First-principles data

compound & space group & case & method & remark & result \\
\hline
tetragonal AgCuHgSiS₄ & #82 & Cl_S, 1 of 16 replaced & r²SCAN & doubtful & energy of substitution 0.36 eV \\
triclinic Li₂Sn₃PbCl₁₀ & #1 & - & MACE-MPA-0 (machine-learned potential) & - & volume per atom 30.3 Å^3/atom \\
rhombohedral SrNiH₆ & #166 & (112̄0) surface, 11.6 Å thick & MACE-MPA-0+D3(BJ) (machine-learned potential) & - & surface energy σ 0.89 J m⁻² \\
orthorhombic TiRuBi₂O₈ & #38 & - & LDA & doubtful: it includes the strain energy of another functional's geometry & enthalpy of formation -1.90 eV/atom \\
trigonal CaMg₂AsSb & #156 & Mg_Ca⁰, 45-atom cell, μ_i = μ_i(pure element) & PET-MAD-S 1.6 (machine-learned potential) & - & energy of formation 2.08 eV \\
Al2NP & Pmc21 & (110) surface, 12.0 Å film & HSE & - & average nearest-neighbour interatomic distance 1.973 angstrom; z_max − z_min of the slab's atomic positions 10.87 angstrom; minimum atomic pair distance r_min 1.764 angstrom \\
monoclinic zirconium trisulphide & #11 & Ag_Zr, doped with 25% silver & TASK & doubtful: the moment doesn't fit the electron count, so bands are partly filled on this k-mesh & net spin magnetic moment per cell 0.550 μB; maximum local spin moment 0.111 μB \\
LiCaAs & P4/nmm & - & HISS & - & computed smallest direct gap 2.138 eV \\